{"compound": "ZrHfPb2O6(01-12) surface", "space_group": "R3", "method": "DFT-r2SCAN", "surface energy [J/m²]": 1.1}
{"compound": "Hf6BeN4", "space_group": "Cmcm", "method": "DFT-r2SCAN", "formation energy [eV per atom]": -1.5}
{"compound": "Ga3YSrO7", "space_group": "Cmm2", "method": "DFT-r2SCAN", "magnetic moment [μB per atom]": 0.0}
{"compound": "Ca3In2Ge3O12", "space_group": "Ia-3d", "method": "DFT-HSE06", "calculated band gap [eV]": 4.6}
{"compound": "Mo3Se4", "space_group": "R-3", "method": "RPBE", "remark": "on (10−11)", "double layer's capacitance in RPBE [μF/cm²]": 14.2, "potential of zero charge in RPBE [V]": 0.23}
{"compound": "ordered Mg0.2Hg0.8Te", "space_group": "I-4m2", "method": "the study of doping limits (r²SCAN+rVV10, against HSE06's band edges)", "n-type doping limit below the conduction-band bottom [eV]": -0.42, "p-type doping limit above the valence-band top [eV]": -0.12, "lower doping limit [eV]": -0.42}
{"compound": "GaNi2Pu", "space_group": "P63/mmc", "method": "DFT-r2SCAN", "formation energy [eV per atom]": -0.4}
{"compound": "W2MnYO8", "space_group": "Pc", "method": "r²SCAN+U", "bulk modulus [GPa]": 127}
{"compound": "In32PdAs7P24", "space_group": "Cm", "method": "r²SCAN+rVV10", "density [g/cm³]": 5.02, "energy above competing phases [meV/atom]": 46, "cohesive energy [eV/atom]": 3.37, "states at Fermi level [per eV per atom]": 0.12}
{"compound": "HgK2Te2", "space_group": "Ibam", "method": "a learned potential, on slabs that it relaxed and DFT didn't", "mean surface energy of the equilibrium shape, from slabs that a learned potential relaxed and DFT didn't [J/m²]": 0.25, "share of the equilibrium shape on its main form of face, from slabs that a learned potential relaxed and DFT didn't [%]": 29, "flatness of the equilibrium shape, from slabs that a learned potential relaxed and DFT didn't": 1.1, "elongation of the equilibrium shape, from slabs that a learned potential relaxed and DFT didn't": 1.045, "sphericity of the equilibrium shape, from slabs that a learned potential relaxed and DFT didn't": 0.92}
{"compound": "Mg3Ti9O20", "space_group": "Cm", "method": "DFT-r2SCAN", "calculated band gap [eV]": 0.0}
{"compound": "Mn16O3TeF24", "space_group": "I222", "method": "r²SCAN+U", "formation energy [eV per atom]": -2.7}
{"compound": "NiAs-type TiSb", "system": "face: (0 0 1)", "method": "DFT-PBEsol", "remark": "with most of the surface rearranged", "share of the equilibrium shape on {001} [%]": 0.0}
{"compound": "V4TaHf", "space_group": "F-43m", "method": "DFT-r2SCAN", "formation energy [eV per atom]": 0.0}
{"compound": "Ge2SiO6", "space_group": "Ibam", "system": "face: (1 1 -1)", "method": "r²SCAN, with faces that a learned potential relaxed and DFT didn't", "formation energy of a 5 nm particle, from slabs that a learned potential relaxed and DFT didn't [eV per atom]": -1.951}
{"compound": "Pd6FeMn(112) surface", "space_group": "P4/mmm", "method": "learned potential, on a structure that it relaxed and DFT didn't", "adsorption energy of CO by a learned potential, on a structure that it relaxed and DFT didn't [eV]": -1.63}